## Y3Zn2Al7 [R-3m]
DFT (r2SCAN) results
K0: 87 GPa

## AgGaIBr3 [P1]
r2SCAN+rVV10 results
K0: 13 GPa

## CuIn2GeO6 [P1]
DFT (r2SCAN) results
K0: 167 GPa

## BaPt2Ga2 [P21/c]
DFT (r2SCAN) results
K0: 79 GPa

## Ti3IrAl2C [Fd-3m]
DFT (r2SCAN) results
K0: 190 GPa

## Zr3Pt4Si4 [Immm]
DFT (r2SCAN) results
K0: 198 GPa

## NpBr3 [Cmcm]
r2SCAN+rVV10 results
K0: 26 GPa

## CaFeF6 [P-1]
r2SCAN+U results
K0: 18 GPa